{"formula": "potassium osmium oxide (K4OsO6)", "sg": "R-3c, rhombohedral", "xc": "r2SCAN meta-GGA", "lattice thermal conductivity in its best direction at 300 K by the Boltzmann equation in r2SCAN [W/(m K)]": 1.44}
{"formula": "AsSSc2", "sg": "I4_1/amd, tetragonal", "xc": "r2SCAN meta-GGA", "volume [Å³ per atom]": 19}
{"formula": "aluminum tungsten oxide (Al2WO6)", "sg": "P4_2/mnm, tetragonal", "xc": "HSE06 hybrid DFT", "calculated least direct gap [eV]": 3.14, "calculated band gap with spin-orbit coupling [eV]": 3.13, "density [g/cm³]": 6.43, "energy above competing phases [meV/atom]": 42}
{"formula": "intermetallic La2Al3Sn", "sg": "P6/mmm, hexagonal", "xc": "r2SCAN meta-GGA", "width of the hyperbolic range of photon energy [eV]": 0.00, "chroma C*": 2, "lightness L*": 74, "redness a*": 2, "yellowness b*": -1, "least plasma energy over polarisations [eV]": 2.63}